Within DFT-r2SCAN, Cd5ZnO6(010) (C2/m, #12) (film thickness 9.8 Å) is found to have an average nearest-neighbour interatomic distance of 2.208 Å, a distance between the top and bottom atomic planes of the slab of 8.054 Å and a min. internuclear distance of 2.054 Å.
The (110) surface of FrInO2 (I-42d) (11.2 Å film) was studied in DFT-HSE06, where its average nearest-neighbour interatomic distance equals 2.257 Å, its distance between the top and bottom atomic planes of the slab equals 10.16 Å and its min. internuclear distance equals 1.932 Å.
Within DFT-r2SCAN, MoPAs(110) (C2/m, #12) (film thickness 11.8 Å) is found to have an average nearest-neighbour interatomic distance of 2.418 Å, a distance between the top and bottom atomic planes of the slab of 11.26 Å and a min. internuclear distance of 2.254 Å.
A (10-11)-oriented film of YSi2 (yttrium disilicide) (t ≈ 8 Å, outermost Si atoms replaced with Sn) was studied in DFT-PBEsol, where its average nearest-neighbour interatomic distance equals 2.606 Å, its out-of-plane distance between the outermost atoms equals 7.407 Å and its nearest-neighbour distance from a substitution site to the rest of the slab equals 2.622 Å.
LaRhAsF(101) (P4/nmm, #129) (film thickness 7.3 Å) was studied in DFT-r2SCAN, where its average nearest-neighbour interatomic distance equals 2.430 Å, its distance between the top and bottom atomic planes of the slab equals 6.297 Å and its min. internuclear distance equals 2.378 Å.
Within DFT-r2SCAN, Ta2WGe3Si3(001) (C2, #5) (film thickness 13.2 Å) is found to have an average nearest-neighbour interatomic distance of 2.534 Å, a distance between the top and bottom atomic planes of the slab of 11.53 Å and a min. internuclear distance of 2.485 Å.
TaRh(001) (P2/m, #10) (film thickness 4.5 Å) was studied in DFT-r2SCAN, where its average nearest-neighbour interatomic distance equals 2.622 Å, its distance between the top and bottom atomic planes of the slab equals 2.608 Å and its min. internuclear distance equals 2.622 Å.
The (110) surface of MgRh2Si (Fm-3m) (8.4 Å film) was studied in DFT-r2SCAN, where its average nearest-neighbour interatomic distance equals 2.510 Å, its distance between the top and bottom atomic planes of the slab equals 7.219 Å and its min. internuclear distance equals 2.461 Å.
Within DFT-r2SCAN, the (11-20) surface of NiCu3Al6 (P3m1) (8.2 Å film) is found to have an average nearest-neighbour interatomic distance of 2.424 Å, a distance between the top and bottom atomic planes of the slab of 6.470 Å and a min. internuclear distance of 2.331 Å.
Within DFT-r2SCAN, Ge3Te4(010) (C2/m, #12) (film thickness 9.9 Å) is found to have an average nearest-neighbour interatomic distance of 2.692 Å, a distance between the top and bottom atomic planes of the slab of 9.554 Å and a min. internuclear distance of 2.588 Å.
The (110) surface of Sr4Mg3Al (P4/mmm) (11.4 Å film) was studied in DFT-r2SCAN, where its average nearest-neighbour interatomic distance equals 3.416 Å, its distance between the top and bottom atomic planes of the slab equals 9.192 Å and its min. internuclear distance equals 3.336 Å.
Within DFT-r2SCAN, Pd8AuIn2(110) (C2/m, #12) (film thickness 7.7 Å) is found to have an average nearest-neighbour interatomic distance of 2.692 Å, a distance between the top and bottom atomic planes of the slab of 7.117 Å and a min. internuclear distance of 2.657 Å.
Within DFT-r2SCAN, Rh2Co3(10-11) (R-3m, #166) (film thickness 6.7 Å) is found to have an average nearest-neighbour interatomic distance of 2.454 Å, a distance between the top and bottom atomic planes of the slab of 6.100 Å and a min. internuclear distance of 2.369 Å.
Within DFT-PBEsol, the (10-10) surface of Rb2PuCl6 (P-3m1) (12.5 Å film) is found to have an average nearest-neighbour interatomic distance of 2.752 Å, a distance between the top and bottom atomic planes of the slab of 10.45 Å and a min. internuclear distance of 2.540 Å.
Within DFT-r2SCAN, Hf6PtTe2(10-10) (P-62m, #189) (film thickness 13.2 Å) is found to have an average nearest-neighbour interatomic distance of 2.817 Å, a distance between the top and bottom atomic planes of the slab of 11.44 Å and a min. internuclear distance of 2.607 Å.
Au5Ag2(001) (C2/c, #15) (film thickness 14.9 Å) was studied in DFT-r2SCAN, where its average nearest-neighbour interatomic distance equals 2.830 Å, its distance between the top and bottom atomic planes of the slab equals 14.05 Å and its min. internuclear distance equals 2.758 Å.
Within DFT-r2SCAN, the (101) surface of ThCr2Si2-type BaRu2As2 (I4/mmm) (11.8 Å film) is found to have an average nearest-neighbour interatomic distance of 2.602 Å, a distance between the top and bottom atomic planes of the slab of 10.64 Å and a min. internuclear distance of 2.370 Å.
Within DFT-r2SCAN, SrV3O8(100) (C2/m, #12) (film thickness 8.6 Å) is found to have an average nearest-neighbour interatomic distance of 1.737 Å, a distance between the top and bottom atomic planes of the slab of 8.135 Å and a min. internuclear distance of 1.575 Å.
The (100) surface of Y2Rh2Zn (C2/c) (4.8 Å film) was studied in DFT-r2SCAN, where its average nearest-neighbour interatomic distance equals 2.548 Å, its distance between the top and bottom atomic planes of the slab equals 2.884 Å and its min. internuclear distance equals 2.520 Å.
Within DFT-r2SCAN, the (001) surface of AuSnSb (Pbca) (6.6 Å film) is found to have an average nearest-neighbour interatomic distance of 2.660 Å, a distance between the top and bottom atomic planes of the slab of 4.115 Å and a min. internuclear distance of 2.651 Å.
Within DFT-HSE06, ordered Sc0.6In0.2Ga0.2N(010) (Imm2, #44) (film thickness 9.0 Å) is found to have an average nearest-neighbour interatomic distance of 2.177 Å, a distance between the top and bottom atomic planes of the slab of 6.843 Å and a min. internuclear distance of 2.104 Å.
ReAl12(001) (Im-3, #204) (film thickness 7.5 Å) was studied in DFT-r2SCAN, where its average nearest-neighbour interatomic distance equals 2.643 Å, its distance between the top and bottom atomic planes of the slab equals 6.248 Å and its min. internuclear distance equals 2.593 Å.
Within DFT-r2SCAN, Sc4Cu2ZnAl(11-20) (R-3m, #166) (film thickness 11.6 Å) is found to have an average nearest-neighbour interatomic distance of 2.750 Å, a distance between the top and bottom atomic planes of the slab of 9.718 Å and a min. internuclear distance of 2.601 Å.
Within DFT-r2SCAN, half-Heusler TaCoSn(110) (F-43m, #216) (film thickness 6.2 Å) is found to have an average nearest-neighbour interatomic distance of 2.502 Å, a distance between the top and bottom atomic planes of the slab of 4.551 Å and a min. internuclear distance of 2.433 Å.
Within DFT-r2SCAN, La3NPSb(110) (P21/m, #11) (film thickness 11.5 Å) is found to have an average nearest-neighbour interatomic distance of 2.599 Å, a distance between the top and bottom atomic planes of the slab of 10.90 Å and a min. internuclear distance of 2.150 Å.
Within DFT-r2SCAN, Ba3FeSb2O6(10-10) (P-3m1, #164) (film thickness 15.0 Å) (remark: not the ground state) is found to have an average nearest-neighbour interatomic distance of 2.179 Å, a distance between the top and bottom atomic planes of the slab of 13.90 Å and a min. internuclear distance of 1.830 Å.
Within DFT-HSE06, the (11-20) surface of RbK5P2 (P3m1) (8.5 Å film) is found to have an average nearest-neighbour interatomic distance of 3.273 Å, a distance between the top and bottom atomic planes of the slab of 8.511 Å and a min. internuclear distance of 3.132 Å.
Within DFT-r2SCAN, ScNi(110) (Pm-3m, #221) (film thickness 8.8 Å) is found to have an average nearest-neighbour interatomic distance of 2.590 Å, a distance between the top and bottom atomic planes of the slab of 6.746 Å and a min. internuclear distance of 2.523 Å.
Within DFT-r2SCAN, AgIBr2(100) (C2/m, #12) (film thickness 11.0 Å) is found to have an average nearest-neighbour interatomic distance of 2.751 Å, a distance between the top and bottom atomic planes of the slab of 9.916 Å and a min. internuclear distance of 2.715 Å.
ordered Cd0.6Hg0.4Te(100) (Imm2, #44) (film thickness 6.9 Å) was studied in DFT-HSE06, where its average nearest-neighbour interatomic distance equals 2.788 Å, its distance between the top and bottom atomic planes of the slab equals 5.024 Å and its min. internuclear distance equals 2.768 Å.
La2GeS5(100) (Pbam, #55) (film thickness 3.9 Å) was studied in DFT-r2SCAN, where its average nearest-neighbour interatomic distance equals 2.611 Å, its distance between the top and bottom atomic planes of the slab equals 3.040 Å and its min. internuclear distance equals 2.407 Å.
W5Mo4(101) (I4/mmm, #139) (film thickness 11.9 Å) was studied in DFT-r2SCAN, where its average nearest-neighbour interatomic distance equals 2.651 Å, its distance between the top and bottom atomic planes of the slab equals 10.62 Å and its min. internuclear distance equals 2.556 Å.